wurtzite-phase Al0.67Sc0.33N (0001) layer between two grounded Ti-terminated TiN (111) contacts, 8 cation planes thick, ordered alloy with zigzag chains of the rarer cation, rock-salt TiN strained to fit the film, single domain, with 1/3 N added for each outermost cation at its top interface, polarized away from the top interface, planes counted from the interface that the polarization points away from; r2SCAN+rVV10 (remark: not checked against measurements; the electrode is strained by up to 5.6%; an interface reacted); layer-resolved out-of-plane cation–anion polar shift (cation layer 7): 0.55 angstrom; layer-resolved out-of-plane cation–anion polar shift (cation layer 8): 0.59 angstrom
short-circuited SrRuO3/PbTiO3/SrRuO3 (001) capacitor with a tetragonal P4mm film and SrO-terminated electrodes, 17 cation planes thick, ending in TiO2, cubic perovskite SrRuO3 strained to fit the film, abrupt single-domain model, with Zr in place of all the outermost cations at its top interface, polarized toward the top interface, planes counted from the interface that the polarization points away from; r2SCAN+rVV10 (remark: not checked against measurements); layer-resolved out-of-plane cation–anion polar shift (cation layer 7): 0.23 angstrom; layer-resolved out-of-plane cation–anion polar shift (cation layer 8): 0.28 angstrom; layer-resolved out-of-plane cation–anion polar shift (cation layer 9): 0.23 angstrom; layer-resolved out-of-plane cation–anion polar shift (cation layer 10): 0.28 angstrom; layer-resolved out-of-plane cation–anion polar shift (cation layer 11): 0.23 angstrom; layer-resolved out-of-plane cation–anion polar shift (cation layer 12): 0.28 angstrom